Task: estimate the HSE06 ΔSCF on r2SCAN geometries result for Ca incorporated on the Zr sublattice (CaZr) in baddeleyite (zirconium(IV) oxide) (charge -2, atom: Zr with 7 O at 1.96 to 2.32 Å, 3.9 Å from the defect) (remark: such values missed their lab check, which had only other elements).
Answer: Zr 3d core-level binding energy shift from the defect-free crystal -0.53 eV

Task: estimate the HSE06 ΔSCF result for a Zr atom (bonded to 6 O at 2.05 to 2.46 Å; 2.1 Å from the defect's centre; 3.6 Å into the orthorhombic Hf0.5Zr0.5O2 from the interface) at an O vacancy (charge -2; 1.8 Å into the orthorhombic Hf0.5Zr0.5O2 from the interface) in a stack of orthorhombic Hf<sub>0.5</sub>Zr<sub>0.5</sub>O<sub>2</sub>(100) film on an amorphous SiO<sub>2</sub> substrate (remark: atoms' shifts narrowly missed their lab check; one small model of the interface; the alloy is an ordered stand-in).
Answer: core-level Zr 3d binding-energy shift (relative to the mean line inside the orthorhombic Hf0.5Zr0.5O2 without the defect) -2.76 eV

Q: What does r2SCAN ΔSCF give for the vacancy–C complex (VO–CO) in hafnium zirconate (HfZrO<sub>4</sub>) in Pc (polar orthorhombic phase, Hf and Zr in alternate (001) planes, charge 0, on the O site with 2 Zr at 2.03 to 2.16 Å and 1 Hf at 2.13 Å and the O site with 2 Zr at 2.04 to 2.16 Å and 1 Hf at 2.13 Å, atom: Zr with 1 C at 2.11 Å and 5 O at 2.12 to 2.22 Å, 2.1 Å from the defect) (remark: such values missed their lab check, which had only other elements)?
A: The Zr 3d core-level binding energy shift from the defect-free crystal is -0.97 eV, the Zr 3d BE shift due to initial-state effects, relative to the perfect lattice is -0.55 eV and the final-state term of the Zr 3d CLS (referenced to the defect-free bulk) is -0.42 eV.